DFT results

compound  space group  case  method  remark  result
Ag3AsSe4  P-43m  -  PET-OMAD-S (machine-learned potential)  -  shear modulus (Hill average) 10.67 GPa; Young's modulus (Hill average) 30.04 GPa; elastic constant C11 62.13 GPa; elastic constant C12 50.70 GPa; elastic constant C44 16.18 GPa; Poisson's ratio (Hill average) 0.408
Hf$_2$SSe$_3$  P$\bar{1}$  -  LDA  doubtful: it includes the strain energy of another functional's geometry  formation energy -1.40 eV per atom
Cs$_4$Si$_2$As$_3$P  Cm  -  r2SCAN  -  mean electronic relative permittivity 5.402; long-wavelength refractive index (mean over directions) 2.324
MgZn4S3Se2  R3m  +2.4% uniaxial strain along [1-100]  r2SCAN  -  lowest optical phonon at the zone centre (negative if imaginary) 40.00 cm⁻¹